Simulation summary

Q: What does r2SCAN give for LiCa$_2$AlGe$_2$ [Pmc2$_1$]?
A: The net moment is 0.0 μB per atom.

Q: What does r2SCAN+rVV10 give for CaMnO3 [Pm-3m]?
A: The net moment is 0.0 μB per atom.

Task: estimate the PBE result for BaMgZn [Pnma].
Answer: net moment 0.0 μB per atom

Task: estimate the r2SCAN result for zinc hexafluorozirconate (ZnZrF$_6$) [R$\bar{3}$].
Answer: net moment 0.0 μB per atom

Q: What does PBE+U give for MnNbO4 [I41md]?
A: The net moment is 0.7 μB per atom.

Task: estimate the r2SCAN+rVV10 result for ferroelectric tin thiohypodiphosphate.
Answer: net moment 0.0 μB per atom

Task: estimate the r2SCAN+rVV10 result for NiAs-type rhodium monotelluride.
Answer: net moment 0.0 μB per atom

Task: estimate the r2SCAN+U result for NiMo2O6 [C2/m].
Answer: net moment 0.0 μB per atom

Task: estimate the r2SCAN result for PbFe4S7 [P1].
Answer: net moment 0.0 μB per atom

Task: estimate the r2SCAN+rVV10 result for Eu$_2$GaO$_4$ [I4/mmm] (remark: the magnetic order is undecided).
Answer: net moment 1.9 μB per atom

Q: What does r2SCAN+rVV10 give for CrI2 [P-31c]?
A: The net moment is 1.3 μB per atom.

Q: What does r2SCAN+rVV10 give for cesium triborate (CsB$_3$O$_5$) [P2$_1$2$_1$2$_1$]?
A: The net moment is 0.0 μB per atom.